Simulation summary

| compound | space group | method | result |
|---|---|---|---|
| BiZnO3 | R3 | r²SCAN | O 2p electron count per atom (filled states) 5.1; oxygen 2p band centre (filled states only, valence band top at zero) -3.10 eV |
| K3AsO3S | R3c | r²SCAN | K 3p electron count per atom (filled states) 6.0; potassium 3p band centre (filled states only, valence band top at zero) -11.89 eV; As 4s electron count per atom (filled states) 0.7; arsenic 4s band centre (filled states only, valence band top at zero) -8.00 eV; As 4p electron count per atom (filled states) 1.5; arsenic 4p band centre (filled states only, valence band top at zero) -4.14 eV |
| Mg7Ga2Al2 | P-1 | r²SCAN | Ga 4s electron count per atom (filled states) 1.5; occupied Ga 4s band center relative to the Fermi level -6.58 eV; Ga 4p electron count per atom (filled states) 3.4; occupied Ga 4p band center relative to the Fermi level -2.71 eV; Al 3p electron count per atom (filled states) 3.3; occupied Al 3p band center relative to the Fermi level -2.74 eV |
| Cu2NpBr6 | P2_1/c | r²SCAN+U+rVV10 | Cu 3d electron count per atom (filled states) 9.8; copper 3d band centre (filled states only, valence band top at zero) -1.72 eV; Np 6d electron count per atom (filled states) 2.2; Np 5f electron count per atom (filled states) 3.9; neptunium 5f band centre (filled states only, valence band top at zero) -0.78 eV; Br 4p electron count per atom (filled states) 5.3 |
| Mg4PdAg | F-43m | r²SCAN | Pd 4d electron count per atom (filled states) 9.7; occupied Pd 4d band center relative to the Fermi level -3.18 eV; Ag 4d electron count per atom (filled states) 9.9; occupied Ag 4d band center relative to the Fermi level -5.47 eV |
| NbW2Se4S2 | R3m | r²SCAN+rVV10 | Nb 4d electron count per atom (filled states) 4.0; W 5d electron count per atom (filled states) 5.0; occupied W 5d band center relative to the Fermi level -2.97 eV; Se 4p electron count per atom (filled states) 4.2; occupied Se 4p band center relative to the Fermi level -3.51 eV; S 3p electron count per atom (filled states) 4.4 |
| Y3ZrAl8 | R3m | r²SCAN | Y 4d electron count per atom (filled states) 2.2; occupied Y 4d band center relative to the Fermi level -1.87 eV; Zr 4d electron count per atom (filled states) 3.1; occupied Zr 4d band center relative to the Fermi level -1.51 eV; Al 3p electron count per atom (filled states) 2.3; occupied Al 3p band center relative to the Fermi level -3.19 eV |
| Mg14NiFeO16 | Pmmm | r²SCAN+U | Ni 3d electron count per atom (filled states) 8.2; nickel 3d band centre (filled states only, valence band top at zero) -3.77 eV; Fe 3d electron count per atom (filled states) 6.2; iron 3d band centre (filled states only, valence band top at zero) -3.37 eV; O 2p electron count per atom (filled states) 5.5; oxygen 2p band centre (filled states only, valence band top at zero) -3.85 eV |